With HSE06@PBE, we obtain for the (10-10) surface of wurtzite CdS (P63mc) (3.6 Å film) a calculated band gap Eg of 2.87 eV. When bulk CdS (greenockite, P63mc) is measured, the band gap is 2.4 eV.
Calculations on the (010) surface of CsNC (Amm2) (14.4 Å film) with DFT (LDA) yield an ionization energy of 5.92 eV.
Calculations on BaCaPt3O8 (R3m) with DFT (LDA) (remark: doubtful) yield a mean electronic dielectric constant ε∞ of 6.066 and a directionally averaged long-wavelength refractive index of 2.463.
Calculations on the (11-20) surface of Y3In2N5 (R-3m) (6.9 Å film) with DFT-r2SCAN yield an electron affinity of 2.81 eV.
With DFT-PBEsol, we obtain for MnFeCo2Ni4 (Pmm2) an a-axis length of 3.494 Å, a length of lattice vector b of 3.502 Å and a c-axis length of 6.980 Å.
Calculations on the (11-20) surface of TaCu (P-6m2) (5.6 Å film) with DFT-PBE yield an E_surf of 1.93 J/m^2.
Calculations on NbWS2Se2 (P-6m2) with GFN1-xTB (tight binding) yield an elastic constant C33 of 87.93 GPa and an elastic constant C44 of 7.80 GPa.
Calculations on the (11-20) surface of omega-titanium (9.0 Å film) with DFT-PBE yield a D(E) averaged from about 0.2 eV below to about 0.2 eV above EF of 1.519 states/eV per atom.
With DFT-r2SCAN, we obtain for neutral O at an interstitial site in Zr2Ti2Si3Ge (P1) (32-atom cell) a D(E) averaged from about 0.4 eV below to about 0.4 eV above EF of 0.395 states/eV per atom.
With MACE-MPA-0+D3(BJ) (machine-learned potential), we obtain for K3Na3Sb2O8 (P2) a V/N of 14.8 Å³/atom.
Calculations on ZrTiO4 (zirconium titanate) (Pmc21) with DFT-PBEsol yield a V/N of 18.4 Å³/atom.
Calculations on Si-site Ge (next to 4 Si) in SnSi3 (P-3m1) (1 in 24) with MACE-MPA-0 (machine-learned potential) yield an energy of substitution of -0.07 eV.
Calculations on WMo3SeTe7 (P3m1) with rVV10 yield an a-axis length of 3.565 Å and a c-axis length of 28.22 Å.
With r2SCAN+D3(BJ), we obtain for a 2D slab of BiSbSe2Te (R3m) (1 layer) an electron affinity of 4.60 eV.
With DFT-PBEsol, we obtain for neutral antisite Ge on the Pt sublattice (site 5 of 6) in Pt8Ge3Si5 (Cm) (32-atom cell) a D(E) averaged from about 0.4 eV below to about 0.4 eV above EF of 0.289 states/eV per atom.
Calculations on the (100) surface of CuInF4 (C2/m) (10.3 Å film) with DFT-PBEsol yield an E_surf of 0.70 J/m^2.
Calculations on the (10-10) surface of Cu2Al3 (P-3m1) (3.6 Å film) with DFT-PBE (remark: doubtful: the k-mesh, or the interpolation on it, may be too coarse) yield a D(E) averaged from about 0.2 eV below to about 0.2 eV above EF of 0.569 states/eV per atom.
Calculations on the (11-20) surface of SrSi2 (strontium disilicide) (P-3m1) (5.9 Å film) with PET-OMAD-S (machine-learned potential) yield an E_surf of 0.69 J/m^2.
Calculations on the (001) surface of pyrite-type osmium(IV) sulfide (Pa-3) (8.4 Å film) with DFT-PBEsol yield a calculated band gap Eg of 0.50 eV. In the lab, bulk OsS2 (Pa-3) shows an optical gap of 2.0 eV (298 K).
With LAK, we obtain for rocksalt aluminium arsenide (Fm-3m) (remark: doubtful) a D(E) averaged from about 0.4 eV below to about 0.4 eV above EF of 0.289 states/eV per atom.
Calculations on In2PO5 (P-1) with DFT-PBE yield a calculated maximum gap around the Fermi energy of 2.306 eV and a calculated highest occupied to lowest unoccupied eigenvalue gap of 2.306 eV.
Calculations on a neutral Cd vacancy (site 1 of 3) in Cd5ZnO6 (P-3m1) (36-atom cell, from the pure elements) with DFT (LDA) (remark: doubtful) yield a defect formation energy of 4.11 eV.
With PBE+D3(BJ), we obtain for the (100) surface of CuSn4AuBi4 (C2) (13.2 Å film) (remark: doubtful: it includes the strain energy of another functional's geometry) an E_surf of 0.66 J/m^2.
Calculations on the (010) surface of Al3P2As (Imm2) (5.9 Å film) with DFT-PBE yield an electron affinity of 5.07 eV.